First-principles data

Task: estimate the TM result for Ge3Si3C2 (Pmm2).
Answer: density of states within about 0.4 eV of the Fermi energy 0.073 states/eV per atom

Task: estimate the r²SCAN result for orthorhombic cobalt diselenide (Pnnm).
Answer: density of states within about 0.4 eV of the Fermi energy 0.767 states/eV per atom

Task: estimate the PBEsol result for a neutral missing platinum atom (next to 12 Pt) in cubic Pt7Sb (Fm-3m) (32 atoms/cell).
Answer: density of states within about 0.4 eV of the Fermi energy 0.981 states/eV per atom

Task: estimate the HSE06 result for SrAgCuGe2 (F222).
Answer: density of states within about 0.4 eV of the Fermi energy 0.288 states/eV per atom

Task: estimate the r2SCAN+SOC result for a lithium-on-gold substitution in tetragonal CaAuGa6 (P4/mmm) (1/4 substitution).
Answer: density of states within about 0.4 eV of the Fermi energy 0.266 states/eV per atom

Q: What does PBEsol give for a tin-on-phosphorus substitution in hexagonal cuprous phosphide (1/6 substitution)?
A: The density of states within about 0.4 eV of the Fermi energy is 0.188 states/eV per atom.

Task: estimate the optB88-vdW result for Bi substituting for Sb in Hf4SbAs2P (P-6m2) (1 in 4).
Answer: density of states within about 0.4 eV of the Fermi energy 0.302 states/eV per atom

Q: What does vdW-DF-cx give for an indium-on-zinc substitution in trigonal YPdZn (P31m) (1/9 substitution)?
A: The density of states within about 0.4 eV of the Fermi energy is 0.655 states/eV per atom.

Q: What does PBEsol give for neutral antisite arsenic on the tellurium sublattice in rhombohedral Sc8As3PTe3 (R-3m) (30 atoms/cell)?
A: The density of states within about 0.4 eV of the Fermi energy is 0.546 states/eV per atom.

Task: estimate the HSEsol result for monoclinic MgIrZn (C2/m).
Answer: density of states within about 0.4 eV of the Fermi energy 0.402 states/eV per atom

Q: What does r2SCAN+SOC give for tetragonal Mg3ZrIr4 (P4/mmm)?
A: The density of states within about 0.4 eV of the Fermi energy is 0.404 states/eV per atom.

Task: estimate the r2SCAN+D3(BJ) result for a neutral Pd-on-Au antisite (site 2 of 3) in PdAu3 (Pmm2) (32-atom cell).
Answer: density of states within about 0.4 eV of the Fermi energy 0.356 states/eV per atom

Q: What does r²SCAN give for Ir substituting for Pt in A15 Mo3Pt (Pm-3n) (25% Ir) (remark: doubtful)?
A: The density of states within about 0.4 eV of the Fermi energy is 1.008 states/eV per atom.

Q: What does OFR2 give for triclinic Ru2Zn11In (P1) (small pair separation)?
A: The density of states within about 0.4 eV of the Fermi energy is 0.377 states/eV per atom.

Q: What does PBEsol give for a neutral Mo-on-Mn antisite in MoMnGaN (P-3m1) (32-atom cell)?
A: The density of states within about 0.4 eV of the Fermi energy is 0.651 states/eV per atom, the near-E_F spin polarization is -21.69 %, the net magnetic moment of the simulation cell (spin only) is 13.15 μB and the largest local magnetic moment (spin contribution) is 1.941 μB.

Task: estimate the PBEsol result for a neutral missing niobium atom (site 1 of 3) in tetragonal Ta2Nb5 (I4/mmm) (35 atoms/cell).
Answer: density of states within about 0.4 eV of the Fermi energy 1.338 states/eV per atom

Q: What does PBEsol give for a titanium-on-zirconium substitution in cubic ZrNbV4 (F-43m) (1/4 substitution)?
A: The density of states within about 0.4 eV of the Fermi energy is 1.494 states/eV per atom.

Task: estimate the PBEsol result for orthorhombic Au3Zn13 (Amm2) (remark: doubtful).
Answer: density of states within about 0.4 eV of the Fermi energy 0.271 states/eV per atom

Q: What does PBEsol give for a rhodium-on-aluminum substitution (6-fold site) in trigonal Cu2Al3 (P-3m1) (1/18 substitution)?
A: The density of states within about 0.4 eV of the Fermi energy is 0.258 states/eV per atom.

Task: estimate the HSE06 result for NbWMo2C2 (P21).
Answer: density of states within about 0.4 eV of the Fermi energy 0.384 states/eV per atom

Task: estimate the r²SCAN result for Al substituting for In in SrLa2InN (P2/m) (1 in 6).
Answer: density of states within about 0.4 eV of the Fermi energy 0.505 states/eV per atom

Task: estimate the EV93 result for a scandium-on-strontium substitution in monoclinic Ba5Sr2Ca5 (C2/m) (1/6 substitution).
Answer: density of states within about 0.4 eV of the Fermi energy 1.514 states/eV per atom

Task: estimate the optPBE-vdW result for tetragonal LaZn3Si (I4mm).
Answer: density of states within about 0.4 eV of the Fermi energy 0.309 states/eV per atom

Task: estimate the PBEsol result for Eu substituting for Ba (site 2 of 2) in 6H-BaFeO3 (P63/mmc) (1 in 6).
Answer: density of states within about 0.4 eV of the Fermi energy 0.527 states/eV per atom, near-E_F spin polarization 15.70 %, net magnetic moment of the simulation cell (spin only) 25.96 μB and largest local magnetic moment (spin contribution) 6.453 μB